Computed values

We ran r²SCAN on Al3LiGeSb2 (Imm2) (temperature: 300, carriers: holes, doping: 19) and found that its ratio of the best axis's peak power factor with holes at 300 K by AMSET to the worst axis's at that doping is 1.1, its peak figure of merit with holes at 300 K for an assumed lattice is 0.43, its holes' deformation potential is 3.1 eV, its electronic permittivity, as AMSET was given it is 11.7 and its static permittivity, as AMSET was given it is 13.9.